m-HfO2, (Ti_{Hf} + H_{i}) complex, M_tot = 0 μ_B at q = -1, M_tot = 1 μ_B at q = -2, metastable state at q = -1 / HISS (remark: one charge is never the lowest (negative U); the pair isn't bound at some charges; such values missed their lab check) / photon energy of vertical emission on electron capture at charge -1, if radiative: 1.28 eV / vertical electron photoionization energy of the defect in charge state -2: 3.63 eV
HfZrO4 in Pc, S_{O}, O site, CN = 2 Hf + 2 Zr, ⟨d⟩ = 2.19 Å, M = 1 μB (q = +5) and 0 μB (q = +4), metastable geometry for q = +5 / DD-r2SCAN (remark: it has rearranged away from the named sites; one charge is never the lowest (negative U); an unsure charge correction; a lower structure may be missing; such values missed their lab check) / photon energy of vertical emission on electron capture at charge +5, if radiative: 4.70 eV